[DFT-r2SCAN] Sc5NiRh4 (space group P4/mmm): hyperbolic spectral bandwidth Δ(ħω) = 0.00 eV, mean interband ε″ (800–2500 nm) = 37
[r2SCAN+rVV10] Fr2Hg3Ge2S8 (space group P-1): number of electrons in occupied 5d states per Hg atom = 9.9, DOS-weighted average of E − E_VBM over occupied Hg 5d states = -6.21 eV, number of electrons in occupied 4s states per Ge atom = 1.2, DOS-weighted average of E − E_VBM over occupied Ge 4s states = -9.85 eV, number of electrons in occupied 4p states per Ge atom = 2.2, number of electrons in occupied 3p states per S atom = 4.8
[DFT-r2SCAN] ZrMoCr (space group Imma): average QTAIM charge of Zr = 1.32 e, average QTAIM charge of Mo = -1.05 e, average QTAIM charge of Cr = -0.27 e
[DFT-r2SCAN] Ag6Zn5In (space group Cmmm): unscreened free-electron (Drude) plasma energy = 8.31 eV, minimum unscreened ħω_p over polarizations = 7.91 eV, ħω of the lowest plasmon = 10.04 eV, plasmonic quality factor −ε_1/ε_2 at 633 nm = 1.0, α_s (opaque sample) = 20 %, visible light transmission (VLT) through a 10 nm film = 25 %